We ran DFT (PBEsol) on BaCaSiS4 (P21/m, no. 11) and found that its formation energy is -1.65 eV atom⁻¹.

When MgHg5Se2Te4 (Cm) (at 2 GPa) is calculated with HISS, the theoretical energy band gap is 0.66 eV.

When WNbCSi (Pmm2, no. 25) (on the lattice of WMoCSi) is calculated with DFT (r2SCAN), the density of electronic states g(E) within roughly 0.2 eV on either side of the Fermi level is 0.543 states/eV per atom, the average vF is 3.697 10⁵ m/s, the polarization-averaged intraband plasma energy is 4.594 eV and the directionally averaged resistivity–mean free path product is 11.06 10⁻¹⁶ Ω m².

When SrMg3La2 (P4/mmm) is calculated with DFT (r2SCAN), the phonon-limited in-plane resistivity ρab at room temperature is 67.51 uOhm cm, the c-axis electron-phonon resistivity at room temperature is 85.95 uOhm cm, the electron-phonon coupling parameter is 0.447 and the electronic MFP λe (T = 300 K) is 3.802 nm.

We ran TASK on KNaSb2O4 (C2, no. 5) and found that its theoretical energy band gap is 3.12 eV.

When Ti3Se2 (I4/mmm, no. 139) is calculated with rMS-RPBEl, the density of electronic states g(E) within roughly 0.4 eV on either side of the Fermi level is 0.549 states/eV per atom.

When NaCaBi (F-43m, no. 216) is calculated with DFT (r2SCAN), the calculated density is 4.315 g/cm³, the average nearest-neighbor distance ⟨dNN⟩ is 3.240 angstrom, the lattice parameter along the a axis is 7.482 angstrom and the average distance from the Bi site to its 8 nearest neighbors is 3.240 angstrom.

We ran DFT (PBEsol) on CaNi3Al2 (P6/mmm, no. 191) (at 8 GPa) and found that its average volume per atom is 13.9 Å³/atom.

We ran MACE-MPA-0 (machine-learned potential) on Au3AgCu2 (P4/mmm, no. 123) (remark: without LO-TO splitting) and found that its top zone-centre optical mode is 180 cm-1.

We ran WC on CuNiP (F-43m) and found that its formation energy is -0.21 eV atom⁻¹.

We ran rev-vdW-DF2 on CdI2-type SiS2 (P-3m1) and found that its lowest zone-center optical phonon frequency (negative if imaginary) is 228.8 cm-1, its directionally averaged lattice thermal conductivity κL at room temperature is 22.38 W m-1 K-1, its lattice thermal conductivity κ⊥ (normal to c) at room temperature is 32.27 W m-1 K-1, its lattice contribution to the c-axis thermal conductivity at room temperature is 2.613 W m-1 K-1 and its average κL at room temperature (isotopically pure) is 22.69 W m-1 K-1.

We ran DFT (r2SCAN) on LaLu3O6 (R3, no. 146) and found that its lowest zone-center optical phonon frequency (negative if imaginary) is 107.3 cm-1, its mean clamped-ion dielectric constant is 4.109, its directionally averaged long-wavelength refractive index is 2.027 and its refractive index difference ne − no is -0.059.